DFT results

YRh2AlGa (Fmm2, orthorhombic) by LDA (remark: doubtful: it includes the strain energy of another functional's geometry) => formation energy referenced to the I4/mmm phases of YRh2Ga2 and YRh2Al2 -7.379 meV/atom